DFT results

At the RPBE//rev-vdW-DF2 level, MoF$_6$ on the (321) surface of molybdenum precovered with 5.4 aluminum atoms per nm² (surface cell area 1.11 nm²) (remark: the same calculation in rev-vdW-DF2 missed its lab check on clean surfaces) shows an E$_{ads}$ (negative if bound) of -1.68 eV.